{"formula": "0.25 ML O(fcc)/Ir(111)-(2×2)", "case": "Br atom (bonded to Si, and to Ir of the surface; one of 3 alike) of intact adsorbed SiBr4, adsorbed at an areal density of 0.98/nm²", "xc": "r²SCAN on r²SCAN+rVV10 geometries", "remark": "at best metastable, as a reacted form is lower", "net Bader charge of the bromine atom in the ground state [e]": -0.37, "Bader charge of Br with the core hole (hole charge included) [e]": 0.07, "ΔN_Bader of the adsorbate (core-hole state minus ground state, overestimates charge transfer)": 0.71, "peak-to-peak variation of the initial-state bromine 3d5/2 shift among like atoms [eV]": 0.11}
{"formula": "MoN", "sg": "Pnma, #62", "case": "Br at an interstitial site, minimum-energy configuration, Br_N plus kicked-out N, Br coordination 6 Mo + 8 N, off-lattice host N", "xc": "DFT-r2SCAN", "net Bader charge of bromine [e]": -0.62, "Bader atomic volume of bromine [Å3]": 15.2}
{"formula": "hydroxylated monoclinic HfO₂(-111) slab carrying 2.3 terminal OH groups, 2.3 bridging OH groups and 2.3 H₂O molecules per square nanometer of surface", "case": "Br atom (bonded to Hf of the surface; accepting 2 H bonds from O) of reacted HBr (split into Br (on Hf) and H (on O)), adsorbed at an areal density of 0.76/nm²", "xc": "r²SCAN on r²SCAN+rVV10 geometries", "remark": "other products may be lower", "net Bader charge of the bromine atom in the ground state [e]": -0.71, "Bader charge of Br with the core hole (hole charge included) [e]": 0.05, "ΔN_Bader of the adsorbate (core-hole state minus ground state, overestimates charge transfer)": 0.23}
{"formula": "PtAl2", "sg": "Fm-3m", "case": "interstitial Br, most stable site, Br takes a site of Pt and pushes that atom out, Br next to 8 Al and 1 Pt, host Pt displaced off the lattice sites", "xc": "DFT-r2SCAN", "net Bader charge of bromine [e]": -1.07, "Bader atomic volume of bromine [Å3]": 28.2}
{"formula": "AuAl₂", "sg": "Fm-3m, #225", "case": "Br bound to the Al vacancy, Br with 4 Au and 6 Al neighbors", "xc": "DFT-r2SCAN", "net Bader charge of bromine [e]": -0.42, "Bader atomic volume of bromine [Å3]": 23.4}
{"formula": "NiSi", "sg": "Pnma, #62", "case": "Br interstitial migration, ground state Br on a Si site with the Si kicked out, highest saddle point for migration along [010], Br coordinated by 3 Ni and 3 Si, host Ni and Si displaced from lattice sites", "xc": "DFT-r2SCAN", "net Bader charge of bromine [e]": -0.50, "Bader atomic volume of bromine [Å3]": 17.4}
{"formula": "an extra Br atom in amorphous Ti37Al27C36", "case": "in one cell, at the most stable site, with nearby atoms Al 2.47, Al 2.76, Ti 2.77, Ti 2.77, Ti 2.87 Å away", "xc": "DFT-r2SCAN", "remark": "a most stable site has a host atom moved to another place, and a lower one may have been missed; a learned potential made the glass", "QTAIM charge on Br [e]": -0.93, "approximate partial molar volume of bromine (per atom) [Å3]": 22.7, "max. displacement u_max of the host atoms (reached by Al) [Å]": 2.60}